Relaxed structures from a DFT study of vanadium (V, which isn't a vacancy) on Ti's site in TiO2 (P42/mnm)

They can include metastable forms, forms that only their symmetry keeps from distorting, and reference structures, such as a clean host or a free molecule. Many lattices were held, and may come from another functional. Learned potentials proposed many of the starting structures, and made any amorphous part.

A supercell with the defect (96 O, 47 Ti and 1 V atoms, charge -1, net moment 2 μB), relaxed in HSE06:
144
Lattice="0 9.1924 8.8595 9.1924 0 -8.8595 0 9.1924 -8.8595" pbc="T T T"
O 7.784 7.785 -14.761
Ti 9.18 9.189 -14.804
O 8.301 5.491 -13.29
O 5.491 8.301 -13.291
O 8.295 10.088 -13.272
Ti 9.179 4.586 -11.814
O 7.785 7.786 -11.807
Ti 4.571 9.173 -11.811
Ti 9.19 9.192 -11.846
O 5.999 10.599 -11.808
O 7.785 12.386 -11.808
O 8.298 5.487 -10.334
Ti 6.895 6.902 -10.337
O 5.487 8.298 -10.334
O 3.7 10.083 -10.338
O 8.295 10.089 -10.329
Ti 6.904 11.476 -10.348
O 5.489 12.895 -10.336
O 8.302 14.685 -10.338
O 7.79 3.185 -8.86
Ti 4.597 4.596 -8.858
O 6.001 6.002 -8.86
O 3.184 7.791 -8.86
O 7.786 7.787 -8.86
Ti 4.601 9.203 -8.859
O 5.993 10.596 -8.859
O 7.788 12.391 -8.86
Ti 4.599 13.788 -8.859
Ti 9.175 13.764 -8.859
Ti 6.915 2.274 -7.394
O 5.487 3.705 -7.38
O 3.704 5.486 -7.38
O 8.298 5.488 -7.385
Ti 2.266 6.914 -7.385
Ti 6.888 6.898 -7.38
O 5.487 8.297 -7.385
O 3.698 10.082 -7.382
O 8.294 10.089 -7.391
Ti 2.281 11.477 -7.388
Ti 6.902 11.469 -7.376
O 5.488 12.895 -7.384
O 8.301 14.685 -7.381
Ti 6.902 16.081 -7.39
O 8.274 0.919 -7.322
O 0.915 8.273 -7.321
O 5.988 1.408 -5.897
O 3.191 3.191 -5.907
O 7.783 3.205 -5.897
Ti 4.592 4.598 -5.926
Ti 9.17 4.574 -5.905
O 1.409 5.988 -5.897
O 6 6.001 -5.907
O 3.203 7.783 -5.897
O 7.784 7.785 -5.912
Ti 4.574 9.172 -5.903
O 1.407 10.599 -5.902
O 5.998 10.598 -5.912
O 3.192 12.384 -5.901
O 7.786 12.386 -5.911
Ti 4.588 13.777 -5.91
O 6 15.192 -5.901
Ti 2.31 2.302 -4.419
Ti 6.879 2.31 -4.417
O 5.491 3.701 -4.427
O 3.701 5.491 -4.427
O 8.301 5.492 -4.429
Ti 2.303 6.889 -4.413
Ti 6.892 6.892 -4.423
O 0.896 8.295 -4.412
O 5.492 8.302 -4.429
O 3.7 10.083 -4.431
O 8.295 10.089 -4.448
Ti 2.295 11.495 -4.431
Ti 6.886 11.501 -4.443
O 0.89 12.892 -4.431
O 5.49 12.892 -4.433
O 3.7 14.683 -4.433
Ti 2.306 16.074 -4.438
Ti 6.885 16.077 -4.436
O 3.191 3.192 -2.959
O 6 6 -2.959
O 7.785 7.784 -2.958
Ti 4.616 9.217 -2.955
O 5.988 10.601 -2.963
O 3.19 12.384 -2.954
O 7.783 12.396 -2.963
Ti 0.013 13.808 -2.951
O 1.409 15.18 -2.963
O 6 15.194 -2.954
O 3.204 16.976 -2.964
Ti 4.602 4.608 -2.95
O 1.405 5.998 -2.949
O 3.193 7.785 -2.949
O 1.406 10.599 -2.949
Ti 4.596 13.789 -2.932
Ti 2.291 2.304 -1.463
O 0.891 3.7 -1.479
O 3.703 5.49 -1.476
Ti 2.292 6.912 -1.481
Ti 6.908 6.912 -1.467
O 0.898 8.295 -1.469
O 5.493 8.302 -1.478
O 3.705 10.087 -1.475
O 8.275 10.111 -1.538
Ti 2.3 11.491 -1.474
Ti 6.923 11.474 -1.47
O 0.893 12.897 -1.475
O 5.487 12.897 -1.48
O 3.705 14.68 -1.48
Ti 2.273 16.106 -1.462
O 0.918 17.467 -1.539
V 0.001 -0.001 0
O 1.412 1.414 -0.001
O 3.191 3.192 -0.001
Ti 0.013 4.621 0.002
O 1.403 5.993 -0.001
O 6.001 6 0
O 3.198 7.788 -0.001
O 7.778 7.779 0
Ti 0.002 9.19 0.002
Ti 4.586 9.18 0.001
O 1.405 10.597 0
O 6.007 10.594 0
O 3.19 12.383 -0.001
O 1.402 15.2 0
O 0.89 3.699 1.479
O 3.702 5.489 1.476
Ti 2.289 6.903 1.493
O 0.896 8.295 1.469
O 5.491 8.301 1.478
O 3.705 10.086 1.474
Ti 2.298 11.481 1.483
O 0.893 12.896 1.474
O 1.406 5.999 2.948
O 3.193 7.786 2.948
O 1.406 10.598 2.947
Ti 0.001 9.191 2.991
Ti 4.619 9.205 2.954
Ti 0.017 13.796 2.957
O 0.896 8.295 4.412
O 3.7 10.084 4.431
O 0.89 12.893 4.431
Ti 0.008 9.202 5.947
O 1.407 10.599 5.9
